Calculated properties

1. CH3CH(CH2)OH* → CH3C(CH2)OH* + H* on Ru(0001): rev-vdW-DF2 (remark: this method missed its lab check) intrinsic activation energy of the surface step, from the adsorbed reactant 0.40 eV
2. gas-phase reaction NH3 + Si(OH)3(Si(OH)3) → SiH(OH)3 + Si(OH)3(NH2), second reactant: a molecular model of an oxygen vacancy, which is an Si-Si bond; surface modeled: silica: PBE0-D3(BJ)//ωB97X-D3(BJ) (remark: not checked against measurements) enthalpy change of the reaction at 298 K -79.8 kJ mol⁻¹
3. water-induced Si–C bond rupture in a low-κ organosilicate modeled as a Si(CH3)3-CH3 cluster in aqueous solution, 3 further explicit waters, in pure water, dissociative path: r2SCAN-D4/SMD//B3LYP-D4 (remark: this method missed its lab check) Gibbs free energy barrier at 25 °C (largest rise from the reactants or any preceding minimum) 202.7 kJ mol⁻¹, base-10 logarithm of the per-bond Eyring rate (s⁻¹) in neat water at 25 °C -22.7
4. HfZrO4 (P21, no. 4), Ti_Zr defect, chemically ordered alloy, elemental reservoirs (Δμi = 0 for all species): rev-vdW-DF2 with HSE06 band edges (remark: not checked against measurements) ΔHf (EF = E_VBM + Eg/2) 1.64 eV, thermodynamically stable charge state at EF = E_VBM + Eg/2 0.00 e
5. β-Si3N4 (P63/m), C on Si's site next to interstitial H, charge +1, C1 symmetry, local vibrational mode: the 5th highest of 5, mostly of atoms other than the defect's H and C, in a phonon gap: r2SCAN (remark: its lab check passed, but had no case like this) Δω_harm (H→D at the defect) -14.3 cm-1, ν(H)/ν(D) (harmonic, H → D at the defect) 1.019
6. amorphous InGaZnO4 of low density (4.75 g/cm³), O atom (of a hydroxyl; neighbours Zn at 2.01 Å (which has 4 O), Ga at 2.15 Å (5 O), In at 2.30 Å (5 O); H at 0.993 Å; 0.99 Å from the defect) at interstitial H (charge +1; as a hydroxyl; nearest metals Zn at 2.5 Å, Ga at 2.6 Å, Zn at 2.6 Å, In at 2.6 Å and In at 2.8 Å): r2SCAN (remark: such values missed their lab check; a learned potential made the glass) ¹⁷O quadrupole coupling constant (C_Q) -4.10 MHz, ηQ 0.40
7. hafnon (HfSiO4), V_Si defect, charge -1, spin 1/2, about C1 symmetry, nucleus: O with 1 Si at 1.63 Å and 2 Hf at 2.14 to 2.22 Å, 2.65 Å from the atom with the most spin: HSE06 (remark: the sign means little, as η is near 1) nuclear quadrupole coupling constant of ¹⁷O -2.58 MHz, quadrupolar asymmetry parameter ηQ 0.96
8. hexagonal BN, (H_i–V_N) defect complex, at the measured lattice, charge +1, spin 1/2, about Cs symmetry, nucleus: N with 3 B at 1.39 to 1.47 Å, 1.39 Å from the atom with the most spin, mean of 2 alike: r2SCAN on HSE06 geometries (remark: this charge is never the stable one) ¹⁴N nuclear quadrupole coupling constant 0.43 MHz, net spin within the atom's Voronoi cell 0.025 electrons
9. isolated neutral Cu–Zr atom pair, lowest-energy electronic solution found: scalar-relativistic r2SCAN E_HOMO at R = 0.6 Å -3.65 eV, E_HOMO at R = 0.7 Å -3.94 eV, E_HOMO at R = 0.8 Å -3.87 eV, E_HOMO at R = 0.9 Å -3.95 eV, E_HOMO at R = 1 Å -4.03 eV, E_HOMO at R = 1.1 Å -4.02 eV
10. Ir6/MoS2 monolayer, freestanding, with 1 in 16 top S atoms vacant, most stable three-dimensional or standing geometry: r2SCAN+rVV10 shortest Ir-Ir distance in the cluster 2.42 angstrom, shortest interatomic distance to S in the surface 2.25 angstrom, overall charge state of the cluster from Bader charge analysis 0.16 e, net spin magnetization of the cluster by Hirshfeld partitioning 1.7 μB, cluster adhesion energy referenced to the unrelaxed gas-phase cluster in its supported shape (positive means bound) 10.66 eV
11. the aqueous conversion of [Ni(NO2)(H2O)4]⁺ (octahedral, triplet, ligand bound by 2 O) to [Ni(NO2)(H2O)5]⁺ (octahedral, triplet, ligand bound by 1 N), balanced by liquid water; ligand, in any protonation state: nitrite: ωB97M-V/SMD//B3LYP-D4 with 12 explicit outer waters and a learned potential's vibrations (remark: not checked against measurements; unsure by about 10 kJ/mol) change in standard Gibbs free energy at 25 °C 12.0 kJ mol⁻¹
12. dimerized Si(100) (2×1) carrying 5.1 F atoms/nm² on former H sites of an adlayer of one H per dimer atom, recoil ejection of F from the surface, 1.18 nm² slab at 0 K, outermost F launched along the outward normal, 1 bond to substrate Si: r2SCAN molecular dynamics (remark: this method missed its lab check on differences between elements' cohesive energies; from the kinematics of one elastic head-on hit from behind, so not a sputtering threshold) minimum He projectile energy E_min for the threshold recoil 11.7 eV, minimum Ne projectile energy E_min for the threshold recoil 6.73 eV, minimum Ar projectile energy E_min for the threshold recoil 7.69 eV, minimum Kr projectile energy E_min for the threshold recoil 11.2 eV, minimum Xe projectile energy E_min for the threshold recoil 15.2 eV, minimum incident electron energy to transfer the threshold recoil energy 55.2 keV
13. antipolar orthorhombic (Pbca) HfO2 with Ce on 6.25% of the cation sites, clamped to the polar phase's (111) plane at -1% biaxial strain, in its own lowest orientation, one quasi-random Hf30Ce2O64 cell: HSE06 on r2SCAN+rVV10 geometries (remark: not checked against measurements) highest occupied level relative to that of the polar Pca2_1 film, aligned at the anions -0.12 eV, ΔE_CBM vs polar Pca21 film (anion alignment) 0.04 eV
14. Y-substituted polar orthorhombic Hf0.5Zr0.5O2 with Y on 6.25% of cation sites and 1.56% of the O sites vacant to compensate it, (111) thin film, in-plane biaxial strain -1%, one Hf15Zr15Y2O63 quasirandom supercell, homogeneous ferroelectric switching with the path passing through the tetragonal polymorph: r2SCAN+rVV10 transition-state cell volume normalised by the number of cation sites 33.65 Å3, calculated VBM–CBM gap (at the transition state) 4.2 eV
15. amorphous Si2N2O, one Kr atom, at one cell's bottleneck, in a ring of 6 Si, 5 N and 1 O atoms, centred 1.81 Å from the nearest atom of the undisturbed glass, closest contact Kr to N 2.46 Å: PBE0-D3(BJ) on r2SCAN+rVV10 geometries (remark: not checked against measurements; a learned potential made the glass) permeation energy barrier ΔE_perm (top of the easiest pathway through the glass, with the free gas as zero) 5.72 eV, diffusion barrier (highest point on the lowest-barrier path through the glass, relative to the lowest-energy site) 4.45 eV
16. amorphous In-Ga-Zn oxide (In:Ga:Zn = 2:1:2), Zn atom (bonded to 4 O; to 5 O without the defect; 2.44 Å from the defect) at an O vacancy (charge +2; the missing O was bonded to 2 In, 1 Ga and 1 Zn; nearest metals Ga at 2.1 Å, Zn at 2.4 Å, In at 2.4 Å, In at 2.6 Å and Ga at 3.2 Å): LAK on r2SCAN geometries (remark: such values missed their lab check; a learned potential made the glass) ⁶⁷Zn quadrupolar coupling constant C_Q 18.3 MHz
17. an isolated pair of neutral Zn and Lu atoms, lowest electronic state found, positive if the Lu end is positive: scalar-relativistic r2SCAN electric dipole moment at an internuclear distance of 0.8 Å 4.42 D, electric dipole moment at an internuclear distance of 0.9 Å 4.49 D, electric dipole moment at an internuclear distance of 1 Å 4.74 D, electric dipole moment at an internuclear distance of 1.1 Å 5.00 D, electric dipole moment at an internuclear distance of 1.2 Å 2.53 D, electric dipole moment at an internuclear distance of 1.3 Å 2.62 D
18. CH2CHCH2O adsorbate on Co(0001): rev-vdW-DF2 net Bader charge of the adsorbate -0.89 e, adsorption-induced work function change at a coverage of one adsorbate per 0.85 nm² -0.87 eV, upper end of the adsorbate's harmonic vibrational spectrum 3024 cm-1
19. N on O's site in amorphous In-Ga-Zn oxide (In:Ga:Zn = 3:2:1), at an O site originally bonded to Ga at 1.88 Å, Ga at 1.89 Å, In at 2.25 Å, In at 2.29 Å: DD-PBE0 (remark: a learned potential made the glass; not checked against measurements, and a related check on crystals missed; a single hole may be bound too weakly; one site in one model) donor ionization energy (+1/0) 1.03 eV, (0/-1) thermodynamic transition level below the conduction band edge 1.38 eV, (+1/0) thermodynamic transition level above the valence band edge 2.21 eV, acceptor ionization energy (0/-1) 1.86 eV
20. HF2⁻-induced splitting of the B–O bond in the borosilicate glass model BF2-OSi(OH)3 under aqueous conditions, microsolvated by 3 extra waters, 1 mol/L etchant, associative route: r2SCAN-D4/SMD//B3LYP-D4 (remark: this method missed its lab check; rough, as its top isn't a saddle; a lower path may exist) Gibbs free energy barrier at 25 °C (largest rise from the reactants or any preceding minimum) 112.9 kJ mol⁻¹, base-10 logarithm of the per-bond Eyring rate in s⁻¹ at 25 °C and an etchant concentration of 1 mol L⁻¹ -7.0
21. amorphous SiO2 with a surface OH density of 4.1 nm⁻², etch step (*O)3Si(OH) + H2O(g) + NH3(g) → (*O)2Si(OH)2 + *OH + NH3(g) (H2O breaking the Si-O back bond, with NH3 as the proton's relay), initial d(Si-O) = 1.59, 1.62, 1.64, 1.65 Å at the reacting Si, 1.62 Å bond broken, cell area 1.45 nm²: HSE06-D3(BJ)//r2SCAN+rVV10 with a ωB97M-V cluster correction (remark: r2SCAN+rVV10 missed its lab check on barriers; a better way to the gas may need less; one patch of a glass that a learned potential made; one site of one small amorphous model; the saddle covers only part of the step; the surface is metastable, as it has a lower form) overall energy barrier (largest increase from any state to a subsequent one, including desorption) 1.72 eV
22. the reaction cyclo[C(CH3)CHC(CH3)OSiO]* → SiOC(CH3)(CHC(CH3)(O))* on Rh(111): harmonic transition-state theory on rev-vdW-DF2 (remark: this method missed its lab check on barriers) log10 kf(200 °C) in s⁻¹ 7.3, log10 kf(300 °C) in s⁻¹ 7.9, log10 kf(400 °C) in s⁻¹ 8.3, log10 of the reverse rate coefficient in s⁻¹ at 300 °C 10.3
23. isolated neutral He–Mo atom pair, lowest potential curve found, separated-atom asymptote set to zero: scalar-relativistic ωB97M-V (remark: not checked against measurements) two-body interaction energy at 1.3 Å separation 5.573 eV, two-body interaction energy at 1.4 Å separation 3.808 eV, two-body interaction energy at 1.5 Å separation 2.720 eV, two-body interaction energy at 1.6 Å separation 2.046 eV, two-body interaction energy at 1.8 Å separation 1.074 eV, two-body interaction energy at 2 Å separation 0.630 eV
24. the gas-phase dissociative ionization e⁻ + Ni(OAc) → Ni + OAc⁺ (rearranged) + 2 e⁻: PBE0-D3(BJ)//ωB97X-D3(BJ) (remark: not checked against measurements) thermochemical threshold at 0 K 11.61 eV
25. rutile TiO2 with 2 La_Ti and 2 Li_i per 8-f.u. cell, lowest arrangement found, stress-free, space group Ima2, the ideal rutile cell's axes a ≤ b: PBEsol on r2SCAN+rVV10 geometries (remark: not checked against measurements) a-axis Born effective charge averaged over the O atoms -2.54 e, bb component of the Born effective charge tensor averaged over O sites -2.54 e, average Born effective charge of O along the c axis -2.65 e, a-axis Born effective charge averaged over the Li atoms 1.13 e, bb component of the Born effective charge tensor averaged over Li sites 1.13 e, average Born effective charge of Li along the c axis 1.01 e
26. wet-etch step in which aqueous HF2⁻ breaks the Ge-Si bond of Ge(OSiH3)(SiH3)2-SiH3 (cluster model for SiGe with native oxide on top), microsolvated by 3 extra waters, 1 mol/L etchant, associative route: ωB97M-V/SMD//B3LYP-D4 (remark: this method missed its lab check) electronic energy of the reactant complex relative to the isolated reactants -33.4 kJ mol⁻¹, TS1 electronic energy relative to infinitely separated reactants (Ge-F bond forming, 2 H transfers) -20.9 kJ mol⁻¹, adduct-intermediate electronic energy measured from the reactants at infinite separation -28.2 kJ mol⁻¹, electronic energy of the second transition state relative to the separated reactants (Ge-F forms, Ge-Si breaks and 2 H transfers) 91.5 kJ/mol, product complex (PC) electronic energy relative to infinitely separated reactants -70.7 kJ mol⁻¹
27. the gas-phase reaction Si(nPr)(OMe)3 → SiH(nPr)(OMe)2 + HCHO: transition-state theory on CCSD(T)//PBE0-D3(BJ) (remark: not checked against measurements) lg(k∞/s⁻¹) at T = 200 °C -22.3, lg(k∞/s⁻¹) at T = 300 °C -16.1, lg(k∞/s⁻¹) at T = 400 °C -11.8
28. amorphous In-Ga-Zn oxide (In:Ga:Zn = 3:1:1), Zn atom (bonded to 4 O and 1 H; to 4 O without the defect; 1.88 Å from the defect) at an O vacancy holding one H (charge +1; as H on metal; the missing O was bonded to 2 In and 1 Zn; nearest metals In at 1.8 Å, Zn at 1.9 Å, In at 2.1 Å, In at 3.3 Å and Zn at 3.4 Å): r2SCAN (remark: not checked against measurements; a learned potential made the glass; includes a lasting rearrangement of the glass; without the cell's charged background, about 0.2 eV higher per unit of positive charge; with the core hole its sign may differ) ΔEB(Zn 1s, initial state) with respect to the pristine-film Zn average 0.41 eV, initial-state contribution to the Zn 1s binding energy shift, referenced to the same atom with no defect present 0.24 eV
29. gaseous Ru(chd)(CO)3, name: tricarbonyl(1,3-cyclohexadiene)ruthenium: ωB97M-V//ωB97X-D3(BJ) E(cation, optimized) − E(cation, neutral geometry) -0.72 eV
30. unsaturated bond on a Ga atom bonded to three As atoms, close to the interface of HfO2 on GaAs(110), 0.9 Å beneath interface 1 in GaAs, upper (110) GaAs–HfO2 interface: TASK (remark: one site in one model; shallow levels aren't counted) stable charge state q at EF = EV (GaAs) 1 e, favored charge state under n-type-limit conditions, EF = EC of GaAs -1 e
31. the reaction MoO(acac)2(OH)* → MoO2(acac)2* + H* on Mo(110), acac: acetylacetonate: r2SCAN+rVV10//rev-vdW-DF2 (remark: the same calculation in rev-vdW-DF2 missed its lab check; the program warned about an electronic state) intrinsic activation energy of the surface step, from the adsorbed reactant 1.29 eV
32. hydrogenated amorphous silicon carbon nitride (SiCN:H) with 21 at.% H (model composition Si46N32C26H28), one CH4 molecule, site: one cell's bottleneck, ring: 11 Si, 5 C, 6 N, center to nearest atom of undisturbed glass: 1.82 Å, shortest contact: H–H 1.73 Å: r2SCAN+rVV10 (remark: not checked against measurements; the glass is a bond-switching model; for the intact gas, which may also react with the glass; counted from a lower form of the glass) diffusion barrier (highest point on the lowest-barrier path through the glass, relative to the lowest-energy site) 1.32 eV